{"formula": "zinc blende GaN with O on 12.5% of the anion sites and compensating vacancies on 4.17% of the cation sites", "case": "Ga46N42O6 cell at its equilibrium lattice parameters", "xc": "DFT-PBEsol", "remark": "not checked against measurements", "a lattice parameter [Å]": 4.494}
{"formula": "aluminum nitride", "case": "As substituting for Al (As_Al), charge +1, spin 1/2, about Cs symmetry, nucleus: Al with 4 N at 1.87 to 1.91 Å, 1.91 Å from the atom with the most spin", "xc": "hybrid DFT (HSE06)", "remark": "this charge is never the stable one; the isotropic part lacks core polarization", "isotropic component of the aluminum-27 hyperfine interaction [MHz]": -8.08, "axial hyperfine coupling constant b of ²⁷Al with A∥ = a + 2b [MHz]": 0.72}
{"formula": "Si0.5Ge0.5(100)-(2×1) slab with one H adsorbed on each atom of the surface dimers", "case": "reaction Ge-H* + SiHCl3 → Ge-Cl* + SiH2Cl2, 1.22 nm² supercell", "xc": "optB88-vdW//r2SCAN+rVV10", "remark": "r2SCAN+rVV10 missed its lab check on barriers; one random arrangement of the alloy", "ΔE‡ (from the adsorbed state) [eV]": 1.21, "transition-state energy relative to the separated reactants [eV]": 0.78}
{"formula": "amorphous multicomponent oxide with In, Ga and Zn cations in a mole ratio of 5:1:6", "case": "O atom (neighbours Zn at 1.95 Å (which has 4 O), In at 2.10 Å (4 O), In at 2.14 Å (5 O); 2.85 Å from the defect) at an O vacancy (charge +1; the missing O was bonded to 3 In and 1 Zn; nearest metals Zn at 1.8 Å, In at 2.3 Å, In at 2.5 Å, In at 2.8 Å and In at 2.9 Å)", "xc": "HSE06 on r2SCAN geometries", "remark": "a learned potential made the glass; it may ionize in a larger cell; this form is never the stable one in HSE06", "l = 0 component of the spin population in the atom's PAW augmentation sphere [electrons]": 0.008, "p-electron spin moment of the atom within its PAW sphere [electrons]": 0.059}
{"formula": "clean Ru(0001) surface", "case": "loss peak (mostly the antisymmetric C-H stretch of CH3 bonded to Si) in the infrared difference spectrum (after less before, reacting groups only, field normal to the surface, 20 cm-1 line width) of the step Cl* + SiMe3* → SiMe3Cl (earlier: SiMe3Cl dissociates at its bond to Cl), cell area 1.0 nm²", "xc": "r2SCAN+rVV10", "remark": "such values missed their lab check in r2SCAN+rVV10; the product may have lower forms", "harmonic frequency [cm^-1]": 3084}
{"formula": "gas-phase reaction GaH2(SMe) → GaH2 + SMe", "xc": "a collision-limit estimate on r2SCAN-D4//PBE0-D3(BJ)", "remark": "not checked against measurements", "common logarithm of an upper bound on the high-pressure-limit rate constant in s⁻¹ at 200 °C": -19.5, "common logarithm of an upper bound on the high-pressure-limit rate constant in s⁻¹ at 300 °C": -13.0, "common logarithm of an upper bound on the high-pressure-limit rate constant in s⁻¹ at 400 °C": -8.4}
{"formula": "N_O in a-In2O3", "case": "replacing O that was bonded to In at 2.10, 2.18, 2.21 and 2.22 Å, Fermi energy at the conduction band edge, with respect to ½N2 and ½O2", "xc": "HISS", "remark": "a learned potential made the glass; not checked against measurements, and a related check on crystals missed; one site in one model", "formation energy at charge +1 [eV]": 5.17, "formation energy at charge -1 [eV]": 4.10}
{"formula": "the reaction SiF* → F* + Si* on Si-terminated CoSi2(111)", "xc": "r2SCAN+rVV10//rev-vdW-DF2", "remark": "not checked against measurements", "ΔEr (each adsorbed species calculated separately) [eV]": 0.58}
{"formula": "monoclinic HfO2", "sg": "P21/c", "case": "interstitial Co, charge 0, spin 1/2, about C1 symmetry, nucleus: O with 1 Co at 2.16 Å and 4 Hf at 2.18 to 2.29 Å, 2.16 Å from the atom with the most spin", "xc": "r2SCAN on HSE06 geometries", "electric quadrupole interaction constant eQV_zz/h of O-17 [MHz]": -1.46, "net unpaired spin inside the atomic Voronoi polyhedron [electrons]": 0.038}
{"formula": "gaseous Ta(NEt)Cl3", "case": "name: trichloro(ethylimido)tantalum", "xc": "ωB97M-V without VV10//ωB97X-D3(BJ)", "permanent dipole moment [D]": 2.06}
{"formula": "gaseous AsClBr⁻", "case": "singlet, anion of: bromochloroarsenic", "xc": "B2GP-PLYP-D3(BJ)//ωB97X-D3(BJ)", "remark": "a ground state's spin is unsure", "singlet–triplet electronic energy gap (ET − ES) [eV]": 0.02}
{"formula": "hexagonal lanthanum oxide", "sg": "P-3m1", "case": "F substituting for O (F_O), charge 0, spin 1/2, on the O site with 6 La at a mean 2.73 Å, about C3v symmetry, nucleus: La with 7 O at 2.35 to 2.73 Å, 3.88 Å from the atom with the most spin, mean of 3 alike", "xc": "PBEsol on HSE06 geometries", "remark": "this charge is never the stable one; the defect's images may have set the spin's place", "net unpaired spin inside the atomic Voronoi polyhedron [electrons]": 0.002}